Simulation summary

RPBE run on Fe2Mo Laves phase(10-10) finished: hydrogen adsorption energy calculated with the RPBE functional = -0.76 eV, RPBE-calculated adsorption energy E_ads for OH = -1.075 eV, difference in adsorption energy (H minus OH) calculated with the RPBE functional = 0.32 eV
RPBE run on monoclinic RhPdB (rhodium palladium boride) (space group P2_1/m), (001) slab, slab: large finished: hydrogen adsorption energy calculated with the RPBE functional = -0.204 eV, RPBE-calculated adsorption energy E_ads for CO = -1.21 eV, difference in adsorption energy (H minus CO) calculated with the RPBE functional = 1.01 eV
RPBE run on orthorhombic intermetallic LaMg5Zn2(103) (space group Immm) finished: hydrogen adsorption energy calculated with the RPBE functional = -0.36 eV
RPBE run on tetragonal intermetallic CoIn3(111) (space group P4_2/mnm) finished: hydrogen adsorption energy calculated with the RPBE functional = -0.22 eV, RPBE-calculated adsorption energy E_ads for OH = -0.24 eV, difference in adsorption energy (H minus OH) calculated with the RPBE functional = 0.03 eV
RPBE run on Mn5FeCo6 (space group Cmmm), (010) surface finished: hydrogen adsorption energy calculated with the RPBE functional = -0.65 eV, chlorine adsorption energy calculated with the RPBE functional = -1.48 eV, RPBE adsorption energy of H relative to that of Cl = 0.83 eV
RPBE run on tetragonal intermetallic Fe2CoAl4(110) (space group I4/mmm), slab: large finished: hydrogen adsorption energy calculated with the RPBE functional = -0.64 eV, RPBE-calculated adsorption energy E_ads for CH3 = 0.47 eV, difference in adsorption energy (H minus CH3) calculated with the RPBE functional = -1.11 eV
RPBE run on tetragonal intermetallic NdZnGa3(112) (space group I4mm) finished: hydrogen adsorption energy calculated with the RPBE functional = -0.048 eV, RPBE-calculated adsorption energy E_ads for CO = -0.52 eV, difference in adsorption energy (H minus CO) calculated with the RPBE functional = 0.47 eV
RPBE run on hexagonal intermetallic PrPdIn(11-21) (space group P-62m) finished: hydrogen adsorption energy calculated with the RPBE functional = -0.35 eV
RPBE run on hexagonal MgNi3B2 (magnesium nickel boride) (space group P6_422), (10-10) slab finished: hydrogen adsorption energy calculated with the RPBE functional = -0.81 eV
RPBE run on tetragonal Y5CuTe4 (yttrium copper telluride) (space group I4/m), (001) slab finished: hydrogen adsorption energy calculated with the RPBE functional = -0.71 eV
RPBE run on orthorhombic NaZr3N4 (sodium zirconium nitride) (space group Cmmm), (021) slab finished: hydrogen adsorption energy calculated with the RPBE functional = -0.10 eV, nitrogen adsorption energy calculated with the RPBE functional = 0.80 eV, RPBE adsorption energy of H relative to that of N = -0.91 eV
RPBE run on trigonal Sr2Bi2Se5 (strontium bismuth selenide) (space group P-3m1), (0001) slab finished: hydrogen adsorption energy calculated with the RPBE functional = 1.29 eV